First-principles data

Compound	Symmetry	Case	Theory	Remark	Result	lab value
VCoNiSi3	R3m	-	mBJ	-	onset of strong absorption (10 per μm) 1.109 eV; reflectance at 589 nm 52.44 %; refractive index at 589 nm 4.938; extinction coefficient at 589 nm 2.504; refractive index at 193 nm 1.657; extinction coefficient at 193 nm 2.607	-
LiBi2NbO6	R3	R3 order with 67% unlike pairs	HSE06	doubtful: a label or description may not fit the structure that was computed	onset of strong absorption (10 per μm) 3.866 eV; reflectance at 589 nm 19.25 %; refractive index at 589 nm 2.564; extinction coefficient at 589 nm 0.000; refractive index at 193 nm 2.425; extinction coefficient at 193 nm 1.879	-
Cs4NaLiB2P4	Cm	-	GW (G0W0@HSE06)	-	onset of strong absorption (10 per μm) 3.550 eV; reflectance at 589 nm 14.76 %; refractive index at 589 nm 2.248; extinction coefficient at 589 nm 0.000; refractive index at 193 nm 1.748; extinction coefficient at 193 nm 1.206	-
PbMg2Cl6	P-31m	-	LAK	-	onset of strong absorption (10 per μm) 5.009 eV; reflectance at 589 nm 9.323 %; refractive index at 589 nm 1.879; extinction coefficient at 589 nm 0.000; refractive index at 193 nm 1.831; extinction coefficient at 193 nm 1.363	-
Sr2OTe	P4/nmm	-	r2SCAN	-	onset of strong absorption (10 per μm) 3.483 eV; reflectance at 589 nm 16.66 %; refractive index at 589 nm 2.380; extinction coefficient at 589 nm 0.000; refractive index at 193 nm 1.876; extinction coefficient at 193 nm 1.669	-
rhombohedral S	R-3	-2.25% biaxial strain in the (11-20) plane	LDA	-	onset of strong absorption (10 per μm) 2.868 eV; reflectance at 589 nm 22.41 %; refractive index at 589 nm 2.798; extinction coefficient at 589 nm 0.019; refractive index at 193 nm 1.816; extinction coefficient at 193 nm 0.517	unstrained S (α, orthorhombic, Fddd): refractive index = 2.0377 (at 589 nm, orthorhombic)
ordered Hf0.25Ti0.75O2	P422	on the lattice of HfZr3O8	HSE06	-	onset of strong absorption (10 per μm) 4.020 eV; reflectance at 589 nm 17.37 %; refractive index at 589 nm 2.429; extinction coefficient at 589 nm 0.000; refractive index at 193 nm 2.346; extinction coefficient at 193 nm 1.389	-
AlAsSiS	P3m1	-0.5% biaxial strain in the (0001) plane	rMGGAC	-	onset of strong absorption (10 per μm) 3.193 eV; reflectance at 589 nm 22.56 %; refractive index at 589 nm 2.809; extinction coefficient at 589 nm 0.000; refractive index at 193 nm 2.099; extinction coefficient at 193 nm 1.770	-
Ge2Bi2S5	P-3m1	-1.2% biaxial strain in the (0001) plane	r²SCAN+rVV10	-	onset of strong absorption (10 per μm) 1.535 eV; reflectance at 589 nm 52.26 %; refractive index at 589 nm 5.400; extinction coefficient at 589 nm 2.070; refractive index at 193 nm 0.877; extinction coefficient at 193 nm 1.784	-
Ni2In-type CaH2	P63/mmc	started as P63/mmc	r2SCAN	-	onset of strong absorption (10 per μm) 2.988 eV; reflectance at 589 nm 16.16 %; refractive index at 589 nm 2.344; extinction coefficient at 589 nm 0.000; refractive index at 193 nm 1.251; extinction coefficient at 193 nm 1.795	-
HAlS2	Pmn2_1	-	evGW0@r²SCAN	-	onset of strong absorption (10 per μm) 6.133 eV; refractive index at 193 nm 3.432; extinction coefficient at 193 nm 0.426	-
β-BeO	-	+3% biaxial strain in the (100) plane, other dimensions held	r2SCAN	-	onset of strong absorption (10 per μm) 8.228 eV; reflectance at 589 nm 6.375 %; refractive index at 589 nm 1.675; extinction coefficient at 589 nm 0.000; refractive index at 193 nm 1.825; extinction coefficient at 193 nm 0.000	unstrained BeO (P63mc): refractive index = 1.718 (powder, fired at 1700 C)
O	Cmcm	-	r²SCAN+rVV10	-	onset of strong absorption (10 per μm) 1.354 eV; reflectance at 589 nm 45.01 %; refractive index at 589 nm 3.861; extinction coefficient at 589 nm 2.112; refractive index at 193 nm 3.416; extinction coefficient at 193 nm 0.755	O2 (solid): refractive index = 1.25 (4 K)
AgH2OCl	Pmma	+2% biaxial strain in the (001) plane, other dimensions held	DD-r²SCANH	-	onset of strong absorption (10 per μm) 6.353 eV; reflectance at 589 nm 6.439 %; refractive index at 589 nm 1.680; extinction coefficient at 589 nm 0.000; refractive index at 193 nm 2.086; extinction coefficient at 193 nm 0.171	-
KFeF6	R-3	on the lattice of KOsF6	DD-r²SCANH	doubtful: the result may have an error that comes from the set-up or the analysis	onset of strong absorption (10 per μm) 5.718 eV; reflectance at 589 nm 5.008 %; refractive index at 589 nm 1.577; extinction coefficient at 589 nm 0.000; refractive index at 193 nm 1.746; extinction coefficient at 193 nm 1.280	-
Cd6STe5	P3m1	-	M06-2X	-	onset of strong absorption (10 per μm) 4.614 eV; reflectance at 589 nm 15.32 %; refractive index at 589 nm 2.286; extinction coefficient at 589 nm 0.000; refractive index at 193 nm 3.359; extinction coefficient at 193 nm 1.462	-
SnZn7S7Se	P3m1	-	HSE06	-	onset of strong absorption (10 per μm) 3.168 eV; reflectance at 589 nm 19.86 %; refractive index at 589 nm 2.607; extinction coefficient at 589 nm 0.048; refractive index at 193 nm 2.886; extinction coefficient at 193 nm 1.436	-
Pb3CdSe4	Amm2	-	r²SCAN+rVV10	-	onset of strong absorption (10 per μm) 1.734 eV; reflectance at 589 nm 46.94 %; refractive index at 589 nm 4.848; refractive index at 193 nm 1.038; extinction coefficient at 193 nm 1.720	-
MgPb3S2SeTe	I4mm	-0.8% uniaxial strain along [110]	r2SCAN	-	onset of strong absorption (10 per μm) 1.777 eV; reflectance at 589 nm 42.54 %; refractive index at 589 nm 4.492; extinction coefficient at 589 nm 1.053; refractive index at 193 nm 1.315; extinction coefficient at 193 nm 1.918	-
SrSnO3	Imma	-1% biaxial strain in the (100) plane	HSE06	-	onset of strong absorption (10 per μm) 5.117 eV; reflectance at 589 nm 9.384 %; refractive index at 589 nm 1.883; extinction coefficient at 589 nm 0.000; refractive index at 193 nm 2.076; extinction coefficient at 193 nm 0.230	-
MgLu2HfO6	R3	-	HSE06	-	onset of strong absorption (10 per μm) 6.888 eV; reflectance at 589 nm 10.92 %; refractive index at 589 nm 1.987; extinction coefficient at 589 nm 0.000; refractive index at 193 nm 2.536; extinction coefficient at 193 nm 0.033	-
Fr2KScCl6	Fm-3m	-	r2SCAN	-	onset of strong absorption (10 per μm) 4.846 eV; reflectance at 589 nm 7.553 %; refractive index at 589 nm 1.758; extinction coefficient at 589 nm 0.000; refractive index at 193 nm 2.132; extinction coefficient at 193 nm 0.649	-
B20 RuGe	P2_13	+1.5% uniaxial strain along [001], other dimensions held	LDA	-	onset of strong absorption (10 per μm) 0.301 eV; reflectance at 589 nm 54.67 %; refractive index at 589 nm 4.447; extinction coefficient at 589 nm 3.094; refractive index at 193 nm 2.412; extinction coefficient at 193 nm 3.021	-
B5H9	I4mm	-	HSE06+D3(BJ)	-	onset of strong absorption (10 per μm) 7.226 eV; reflectance at 589 nm 6.600 %; refractive index at 589 nm 1.691; extinction coefficient at 589 nm 0.000; refractive index at 193 nm 2.036; extinction coefficient at 193 nm 0.000	-